First-principles data

[HSE06] alpha-trilithium hexafluoroaluminate, magnesium at the lithium position, on the 4a site, fractional coordinates 0.1, 0.05, 0: E(+1/-1) - E_VBM = 9.02 eV, E_CBM - E(+1/-1) = 1.68 eV
[PBE0] α-aluminium oxide, magnesium at the aluminum position paired with a copper interstitial defect (remark: the host may rearrange around Mg_Al–Cu_i(-2); Mg_Al–Cu_i can rearrange into a lower defect): E(0/-2) - E_VBM = 7.99 eV
[r2SCAN with HSE06 band edges] Be2RbP3O10 (#15), aluminum at the beryllium position: E(+1/-1) - E_VBM = 5.34 eV, E_CBM - E(+1/-1) = 2.26 eV
[r2SCAN+rVV10 with HSE06 band edges] LaGaTe2 (P21/m), interstitial H (remark: further charges may be stable): E(+1/-1) - E_VBM = 1.05 eV, E_CBM - E(+1/-1) = 0.47 eV
[DD-RSH-CAM] scheelite-type barium molybdate, vacant oxygen site: E(+2/0) - E_VBM = 4.71 eV, E_CBM - E(+2/0) = 2.74 eV, E(0/-1) - E_VBM = 6.68 eV, E_CBM - E(0/-1) = 0.76 eV
[HSE06] xenotime terbium orthophosphate, vacant oxygen site (remark: further charges may be stable; 4f levels left out): E(+2/0) - E_VBM = 2.96 eV, E_CBM - E(+2/0) = 4.92 eV, E(0/-1) - E_VBM = 6.98 eV, E_CBM - E(0/-1) = 0.90 eV
[r2SCAN] hexagonal gallium(III) nitride, iron at the gallium position paired with a native nitrogen interstitial: E(+2/+1) - E_VBM = -0.16 eV, E(+1/0) - E_VBM = 1.03 eV, E(0/-1) - E_VBM = 2.33 eV
[r2SCAN with HSE06 band edges] SnTiBa2O6 (#225), vacant barium site: E(-1/-2) - E_VBM = 0.69 eV, E_CBM - E(-1/-2) = 3.80 eV
[HSE06] Ba3BO3As (#194), carbon at the arsenic position: E(+2/+1) - E_VBM = 0.15 eV, E_CBM - E(+2/+1) = 2.14 eV, E(+1/0) - E_VBM = 0.81 eV, E_CBM - E(+1/0) = 1.48 eV, E(0/-1) - E_VBM = 1.35 eV, E_CBM - E(0/-1) = 0.95 eV
[r2SCAN with HSE06 band edges] La2SiO4Se (#57), selenium on the oxygen site, atomic position 8e: 0.45, 0.23, 0.62 (remark: further charges may be stable): E(+1/0) - E_VBM = 0.67 eV, E_CBM - E(+1/0) = 3.08 eV
[HSE06] InAl7N8 (Cm), N on Al's site, site 4b at 0.34 0.25 0.18 (remark: further charges may be stable): E(-1/-2) - E_VBM = 3.96 eV, E_CBM - E(-1/-2) = 0.59 eV
[HSE06] BeLiN (#14), vacant nitrogen site: E(+3/+2) - E_VBM = 0.14 eV, E_CBM - E(+3/+2) = 3.75 eV, E(+2/+1) - E_VBM = 0.76 eV, E_CBM - E(+2/+1) = 3.14 eV, E(+1/0) - E_VBM = 3.15 eV, E_CBM - E(+1/0) = 0.75 eV
[HSE06] ZnCd2Te3 (#9), nitrogen at the tellurium position, on the 4a site, fractional coordinates 0.12, 0.43, 0.36: E(0/-1) - E_VBM = 0.05 eV, E_CBM - E(0/-1) = 1.71 eV
[r2SCAN] monoclinic zirconium oxide (#14), scandium at the zirconium position paired with silicon at the zirconium position: E(0/-1) - E_VBM = 0.38 eV
[r2SCAN with HSE06 band edges] BeZn2O3 (#44), aluminum at the beryllium position: E(+1/0) - E_VBM = 3.52 eV, E_CBM - E(+1/0) = 0.06 eV
[r2SCAN+rVV10 with HSE06 band edges] alpha-magnesium bismuthide (#164), lithium interstitial defect: E(+1/0) - E_VBM = 0.24 eV, E_CBM - E(+1/0) = 0.00 eV